a collision-limit estimate on ωB97M-V//PBE0-D3(BJ) run on gas-phase reaction AlH2(iPr) → AlH2 + iPr (remark: not checked against measurements) finished: common logarithm of an upper bound on the high-pressure-limit rate constant in s⁻¹ at 200 °C = -15.1, common logarithm of an upper bound on the high-pressure-limit rate constant in s⁻¹ at 300 °C = -9.3, common logarithm of an upper bound on the high-pressure-limit rate constant in s⁻¹ at 400 °C = -5.2
a collision-limit estimate on ωB97M-V//PBE0-D3(BJ) run on gas-phase reaction InCl2(NHiPr) → InCl2 + NHiPr (remark: not checked against measurements) finished: common logarithm of an upper bound on the high-pressure-limit rate constant in s⁻¹ at 200 °C = -9.6, common logarithm of an upper bound on the high-pressure-limit rate constant in s⁻¹ at 300 °C = -4.4, common logarithm of an upper bound on the high-pressure-limit rate constant in s⁻¹ at 400 °C = -0.8
a collision-limit estimate on CCSD(T)//PBE0-D3(BJ) run on the gas-phase reaction GeMe2(NMe2)2 → GeMe2(NMe2) + NMe2 (remark: not checked against measurements) finished: common logarithm of an upper bound on the high-pressure-limit rate constant in s⁻¹ at 200 °C = -14.6, common logarithm of an upper bound on the high-pressure-limit rate constant in s⁻¹ at 300 °C = -8.5, common logarithm of an upper bound on the high-pressure-limit rate constant in s⁻¹ at 400 °C = -4.3
a collision-limit estimate on r2SCAN-D4//PBE0-D3(BJ) run on gas-phase reaction Fe(MeCp)2 → Fe(MeCp) + MeCp (remark: not checked against measurements; a ground state's spin is unsure) finished: common logarithm of an upper bound on the high-pressure-limit rate constant in s⁻¹ at 200 °C = -26.7, common logarithm of an upper bound on the high-pressure-limit rate constant in s⁻¹ at 300 °C = -18.1, common logarithm of an upper bound on the high-pressure-limit rate constant in s⁻¹ at 400 °C = -12.1
a collision-limit estimate on PBE0-D3(BJ) run on gas-phase reaction Hf(SH)4 → Hf(SH)3 + SH (remark: not checked against measurements) finished: common logarithm of an upper bound on the high-pressure-limit rate constant in s⁻¹ at 200 °C = -25.1, common logarithm of an upper bound on the high-pressure-limit rate constant in s⁻¹ at 300 °C = -17.5, common logarithm of an upper bound on the high-pressure-limit rate constant in s⁻¹ at 400 °C = -12.1
a collision-limit estimate on r2SCAN-D4//PBE0-D3(BJ) run on gas-phase reaction Ag(dmp) → Ag + dmp, dmp: 3-dimethylaminopropyl (remark: not checked against measurements) finished: common logarithm of an upper bound on the high-pressure-limit rate constant in s⁻¹ at 200 °C = -1.4, common logarithm of an upper bound on the high-pressure-limit rate constant in s⁻¹ at 300 °C = 1.9, common logarithm of an upper bound on the high-pressure-limit rate constant in s⁻¹ at 400 °C = 4.2
a collision-limit estimate on CCSD(T)//PBE0-D3(BJ) run on gas-phase reaction AuCl(NH3) → AuCl + NH3 (remark: not checked against measurements) finished: common logarithm of an upper bound on the high-pressure-limit rate constant in s⁻¹ at 200 °C = -3.7, common logarithm of an upper bound on the high-pressure-limit rate constant in s⁻¹ at 300 °C = 0.0, common logarithm of an upper bound on the high-pressure-limit rate constant in s⁻¹ at 400 °C = 2.6
a collision-limit estimate on r2SCAN-D4//PBE0-D3(BJ) run on gas-phase reaction TaCl4(acac) → TaCl3(acac) + Cl, acac: acetylacetonato (remark: not checked against measurements) finished: common logarithm of an upper bound on the high-pressure-limit rate constant in s⁻¹ at 200 °C = -22.2, common logarithm of an upper bound on the high-pressure-limit rate constant in s⁻¹ at 300 °C = -15.3, common logarithm of an upper bound on the high-pressure-limit rate constant in s⁻¹ at 400 °C = -10.5
a collision-limit estimate on r2SCAN-D4//PBE0-D3(BJ) run on gas-phase reaction WF6(NH3) → WF6 + NH3 (remark: not checked against measurements) finished: common logarithm of an upper bound on the high-pressure-limit rate constant in s⁻¹ at 200 °C = 11.9, common logarithm of an upper bound on the high-pressure-limit rate constant in s⁻¹ at 300 °C = 12.8
a collision-limit estimate on ωB97M-V//PBE0-D3(BJ) run on gas-phase reaction [Ga(NEt2)]2 → 2 Ga(NEt2) (remark: not checked against measurements) finished: common logarithm of an upper bound on the high-pressure-limit rate constant in s⁻¹ at 200 °C = 10.3, common logarithm of an upper bound on the high-pressure-limit rate constant in s⁻¹ at 300 °C = 11.8, common logarithm of an upper bound on the high-pressure-limit rate constant in s⁻¹ at 400 °C = 12.9
a collision-limit estimate on PBE0-D3(BJ) run on gas-phase reaction Mo(C2Me2)(CO)5 → Mo(CO)5 + butyne, C2Me2: 2-butyne, butyne: 2-butyne (remark: not checked against measurements) finished: common logarithm of an upper bound on the high-pressure-limit rate constant in s⁻¹ at 200 °C = 6.5, common logarithm of an upper bound on the high-pressure-limit rate constant in s⁻¹ at 300 °C = 8.5, common logarithm of an upper bound on the high-pressure-limit rate constant in s⁻¹ at 400 °C = 10.0
a collision-limit estimate on ωB97M(2)//PBE0-D3(BJ) run on gas-phase reaction ZrCl4(NHMe2) → ZrCl4 + HNMe2 (remark: not checked against measurements) finished: common logarithm of an upper bound on the high-pressure-limit rate constant in s⁻¹ at 200 °C = 6.2, common logarithm of an upper bound on the high-pressure-limit rate constant in s⁻¹ at 300 °C = 8.3, common logarithm of an upper bound on the high-pressure-limit rate constant in s⁻¹ at 400 °C = 9.7
a collision-limit estimate on ωB97M(2)//PBE0-D3(BJ) run on gas-phase reaction Hf(MeCp)(OH)3 → Hf(MeCp)(OH)2 + OH (remark: not checked against measurements) finished: common logarithm of an upper bound on the high-pressure-limit rate constant in s⁻¹ at 200 °C = -39.1, common logarithm of an upper bound on the high-pressure-limit rate constant in s⁻¹ at 300 °C = -29.2, common logarithm of an upper bound on the high-pressure-limit rate constant in s⁻¹ at 400 °C = -22.3
a collision-limit estimate on ωB97M-V//PBE0-D3(BJ) run on the gas-phase reaction Zr(NMe2)(OiPr)3 → Zr(NMe2)(OiPr)2 + OiPr (remark: not checked against measurements) finished: common logarithm of an upper bound on the high-pressure-limit rate constant in s⁻¹ at 200 °C = -32.8, common logarithm of an upper bound on the high-pressure-limit rate constant in s⁻¹ at 300 °C = -23.5, common logarithm of an upper bound on the high-pressure-limit rate constant in s⁻¹ at 400 °C = -17.0
a collision-limit estimate on PBE0-D3(BJ) run on gas-phase reaction ZrCl3(NSi2H6) → ZrCl3 + NSi2H6, NSi2H6: disilylamido (remark: not checked against measurements) finished: common logarithm of an upper bound on the high-pressure-limit rate constant in s⁻¹ at 200 °C = -29.0, common logarithm of an upper bound on the high-pressure-limit rate constant in s⁻¹ at 300 °C = -20.5, common logarithm of an upper bound on the high-pressure-limit rate constant in s⁻¹ at 400 °C = -14.6
a collision-limit estimate on ωB97M-V//PBE0-D3(BJ) run on gas-phase reaction Ti(OH)4 → Ti(OH)3 + OH (remark: not checked against measurements) finished: common logarithm of an upper bound on the high-pressure-limit rate constant in s⁻¹ at 200 °C = -28.6, common logarithm of an upper bound on the high-pressure-limit rate constant in s⁻¹ at 300 °C = -20.5, common logarithm of an upper bound on the high-pressure-limit rate constant in s⁻¹ at 400 °C = -14.8